unsupported 5-cation-layer HfO2 (101) slab cleaved from the tetragonal P42/nmc phase, indexed on a 3.6 × 3.6 × 5.2 Å cell, with 2 × (O replaced by 2 F) on each face per 45 Å² cell by r2SCAN+rVV10 (remark: not checked against measurements) -> total energy of the corresponding bulk phase relative to the bulk m-phase (P21/c) 127.8 meV per cation